r2SCAN+rVV10//rev-vdW-DF2 predicts that (CH3)2NNH2(ads) on Ir(111) at a preadsorbed hfac coverage of 1.9 nm⁻² (1.61 nm² cell, hfac: hexafluoroacetylacetonate) (remark: the same calculation in rev-vdW-DF2 missed its lab check on clean surfaces) has an adsorption energy (negative if bound) of -2.64 eV.

PBEsol on HSE06 geometries predicts that Na at the Mg position neighboring N at the O position in rock-salt magnesia (charge +3, spin 1/2, about C1 symmetry, nucleus: O with 6 Mg at 1.88 to 2.21 Å, 3.13 Å from the atom with the most spin) has an isotropic ¹⁷O hyperfine coupling a of -1.37 MHz, an axial ¹⁷O hyperfine coupling b (A∥ = a + 2b) of -1.55 MHz, a quadrupole coupling eQVzz/h of ¹⁷O of 0.70 MHz and a net spin on the atom (in its Voronoi cell) of 0.008 electrons.

DFT-r2SCAN predicts that Si at the In position neighboring O at the P position in zinc-blende indium(III) phosphide (in its lowest form at each charge) has a lowest principal value of the elastic dipole (positive if it expands the crystal) (charge 0) of -19.8 eV, a middle principal value of the elastic dipole (positive if it expands the crystal) (charge 0) of -17.8 eV and a highest principal value of the elastic dipole (positive if it expands the crystal) (charge 0) of -5.7 eV.

r2SCAN with a full core hole predicts that an O atom (neighbours Zn at 2.01 Å (which has 4 O), Zn at 2.01 Å (4 O), Zn at 2.04 Å (4 O), In at 2.21 Å (6 O)) in amorphous In-Zn oxide (In:Zn = 1:2) (defect-free, quenched sample 7, 1 eV broadening, energy scale calibrated to ZnO's measured peak) (remark: not checked against measurements; a learned potential made the glass) has a peak cross-section of the O K-edge absorption (the only peak) of 1.19 Mb.

DFT-r2SCAN predicts that an O self-interstitial neighboring Al at the Ga position in beta-gallia (charge +1, at a 6-fold site of Ga and a 3-fold site of O, C1 symmetry, local vibrational mode: the only one, mainly a stretch of O-O) (remark: its lab check passed, but had no case like this) has a harmonic wavenumber of 1167 cm-1, a harmonic wavenumber (¹⁸O in place of ¹⁶O at the defect's O) of 1133 cm-1 and a harmonic wavenumber (¹⁸O in place of ¹⁶O at an O 1.33 Å from the defect's O) of 1136 cm-1.

DFT (LDA) predicts that a 4-layer GaS stack with AbbA BccB AbbA BaaB stacking (sites lettered from the bottom, anions in capitals) (remark: not checked against measurements; the LDA lacks long-range dispersion) has an interlayer binding energy (per interface) of 8.46 meV/Å².

ωB97M-V//ωB97X-D3(BJ) predicts that the gas-phase formation of Al(SiCl3)(CH3)2 and SiCl4 from Al(CH3)2Cl and Si2Cl6 by silylation (remark: not checked against measurements) has a reaction enthalpy at 298 K of 67.6 kJ/mol, a Gibbs energy of reaction at 100 °C and 1 bar of 66.7 kJ/mol, a Gibbs energy of reaction at 200 °C and 1 bar of 66.3 kJ/mol, a Gibbs energy of reaction at 300 °C and 1 bar of 65.9 kJ/mol and a Gibbs energy of reaction at 400 °C and 1 bar of 65.5 kJ/mol.

detailed balance with unit sticking on r2SCAN+rVV10//rev-vdW-DF2 predicts that cyclo[CH2CHCHCH2CHCHCHCH]* on Al/Cu-terminated θ CuAl2 (101) (remark: the same calculation in rev-vdW-DF2 missed its lab check on binding energies; the surface itself rearranges) has a log10 of the desorption rate constant in s⁻¹ (200 °C) of 5.3, a log10 of the desorption rate constant in s⁻¹ (300 °C) of 7.7 and a log10 of the desorption rate constant in s⁻¹ (400 °C) of 9.3.

r2SCAN+rVV10 gives the band of the antisymmetric C-H stretch of CH3 bonded to N (the lower in wavenumber of 2 such; 2 modes per cell) at the reacting site after the step N-Hf(NH2)(NMe2)2* + NH3 → N-Hf(NH2)2(NMe2)* + HNMe2 (earlier: Hf(NMe2)4 binds at N-H and loses NMe2 as HNMe2, then NH3 replaces the grafted group's NMe2 with NH2, releasing HNMe2) on (0001) surface of β-Si3N4 bearing 6.0 NH2 and 6.0 NH per square nanometer (1.5 nm² cell) (remark: not checked against measurements; the product may have lower forms) an infrared intensity (per cell, field normal to the surface) of 100 km/mol.

B3LYP-D4/C-PCM predicts that the third transition state in the aqueous cleavage of the Si-O bond of SiF3-OAl(OH)3⁻ (a cluster model of a silicate of Al) by OH⁻ (3 further explicit waters, etchant at 1 mol/L, associative path; at this point: 2 H transfers) (remark: continuum solvation is poor at so high a charge) has a Si-O distance (bond to the leaving group) of 1.785 Å and a magnitude of the imaginary frequency of 879 cm-1.

DFT-HSE06 gives substitutional Cl at the O site in a-InGaZnO with In:Ga:Zn = 1:1:4 (at an O site originally bonded to Zn at 1.91 Å, Zn at 1.92 Å, In at 2.08 Å, Fermi level at the conduction band minimum, against ½Cl2 and ½O2) (remark: a learned potential made the glass; not checked against measurements; one site in one model; includes a lasting rearrangement of the glass) a formation energy (charge +1) of 0.50 eV.

DFT-HSE06 predicts that Ni at the Hf position in zircon-type hafnium orthosilicate (charge -2, spin 1, about C2v symmetry, nucleus: O with 1 Si at 1.61 Å, 1 Ni at 2.07 Å and 1 Hf at 2.18 Å, 2.07 Å from the atom with the most spin, mean of 2 alike) has a net p spin on the atom (in its PAW sphere) of 0.022 electrons.